Computed values

SmIr3B in Pm-3m, -1.5% biaxial strain in the (001) plane
functional: GGA-PBEsol
mass density: 16.78 g/cm^3
mean NN distance: 2.255 Å
minimum first-shell distance around B: 2.073 Å
largest B–ligand distance in the first coordination shell: 2.125 Å
lattice strain Δd/d0 of the (001) planes: 0.966 %

Ba2ScN4 in I4/mmm
functional: r2SCAN meta-GGA
mass density: 4.957 g/cm^3
mean NN distance: 2.323 Å
lattice parameter a: 4.275 Å
cell length c: 13.77 Å
first-shell ⟨d⟩ at the N site: 2.134 Å

YNi2P2 in P4/nmm
functional: r2SCAN meta-GGA
mass density: 6.290 g/cm^3
mean NN distance: 2.410 Å
lattice parameter a: 3.972 Å
cell length c: 8.978 Å
first-shell ⟨d⟩ at the Ni site: 2.275 Å

InBPSb in P-4m2
functional: GGA-PBEsol
mass density: 5.644 g/cm^3
mean NN distance: 2.328 Å
lattice parameter a: 3.347 Å
cell length c: 14.62 Å
B-site bond length averaged over the 4 nearest neighbours: 2.091 Å

MgCd2Sn2O5 in Cm
functional: GGA-PBEsol
mass density: 6.084 g/cm^3
mean NN distance: 2.058 Å
unit cell dimension b: 3.411 Å
cell length c: 9.165 Å
conventional unit cell angle β: 126.5 deg
Sn-site bond length averaged over the 4 nearest neighbours: 2.322 Å

MgPd4Cu4 in I4/mmm
functional: r2SCAN meta-GGA
mass density: 9.562 g/cm^3
mean NN distance: 2.599 Å
lattice parameter a: 7.973 Å
cell length c: 3.848 Å
Cu-site bond length averaged over the 12 nearest neighbours: 2.665 Å

SnF4 in C2/c
functional: r2SCAN+D3(BJ)
mass density: 5.918 g/cm^3
mean NN distance: 2.014 Å
lattice parameter a: 6.583 Å
cell length c: 6.835 Å
conventional unit cell angle β: 93.82 deg
Sn-site bond length averaged over the 4 nearest neighbours: 2.015 Å
experiment: SnF4 (tetragonal, I4/mmm): density 4.78 g/cm³ (298 K)

ScNiNS in P4/mmm
functional: GGA-PBEsol
mass density: 4.944 g/cm^3
mean NN distance: 2.243 Å
lattice parameter a: 3.172 Å
cell length c: 4.999 Å
S-site bond length averaged over the 6 nearest neighbours: 2.328 Å